Formula; Space group; System; observed; Theory; Remark; Result
Cd3 Mg2 Se1 Te4; No. 160; +2.4% biaxial strain parallel to (10-10); -; HSE06 hybrid DFT; -; lowest optical phonon at the zone centre (negative if imaginary) 23.21 cm⁻¹
ScAl3N4 (scandium aluminum nitride); No. 6; -; -; r2SCAN meta-GGA; -; "density 3.333 g/cm³; mean distance to the nearest neighbour 1.902 Å; lattice constant a 5.044 Å; lattice constant b 3.202 Å; lattice constant c 5.611 Å; β of the conventional cell 90.34 °"
YInN2 (yttrium indium nitride); No. 141; -; -; r2SCAN meta-GGA; -; calculated band gap 1.6 eV
NbMoSi (niobium molybdenum silicide); No. 46; -; -; DFT (PBEsol); -; "longitudinal speed of sound in a polycrystal 6.941 km/s; transverse speed of sound in a polycrystal 3.832 km/s; elastic Debye temperature 514.5 K"
Mn3PtN antiperovskite; -; cell parameters taken from Mn3CuN; -; AM05; -; calculated band gap 0.0 eV
Ge1 In1 Sb1 Se4; No. 160; shear strain of +4.5% between the [11-20] and [0001] directions; -; rVV10; without LO-TO splitting; highest zone-center phonon 200 cm-1
wurtzite ZnSe; -; (10-10) in-plane biaxial strain of -4.5%, no out-of-plane cell relaxation; "unstrained ZnSe (F-43m): refractive index = 2.4 (infrared); unstrained ZnSe (zincblende, F-43m): electronic permittivity = 6.2 (300 K)"; r2SCAN+D4; -; "lowest optical phonon at the zone centre (negative if imaginary) 40.51 cm⁻¹; mean electronic relative permittivity 6.276; long-wavelength refractive index (mean over directions) 2.505"
CoPtSi4 (cobalt platinum silicide); No. 123; at p = 12 GPa; -; SevenNet-0 (machine-learned potential); doubtful: it relaxed to a cell whose proportions differ from the given one's by over 8%; volume 13 Å³/atom
Ga2Al3PBi4; R3m; -; -; PBEsol+D3(BJ); -; volume 28 Å³/atom
Ta2W2Se6TeS; Cm; -; -; r2SCAN+rVV10; doubtful: it includes the strain energy of another functional's geometry; formation energy -0.7 eV/atom
Zr2InN MAX phase; -; -0.75% [0001] uniaxial strain; -; WC; -; density of states within about 0.2 eV of the Fermi level 0.420 states/eV per atom
Br2 Cl1 Sc1; No. 12; -; -; DFT-LDA; doubtful; electron effective mass 1.26 m_e
Bi1 Cu1 S1 Si1; No. 160; -; -; r2SCAN meta-GGA; -; formation energy -0.1 eV/atom
O3 Rb2 Te1; No. 150; -; -; DD-r2SCANH; -; calculated smallest direct gap 6.735 eV
BaAu2SiTe3Se; P1; -1.6% uniaxial strain along [100]; -; GW (G0W0 from HSE06); -; calculated band gap 1.6 eV
T′-La2CuO4; I4/mmm; +2% biaxial strain in the (001) plane, other dimensions held; -; DFT-LDA; -; density of states within about 0.2 eV of the Fermi level 0.234 states/eV per atom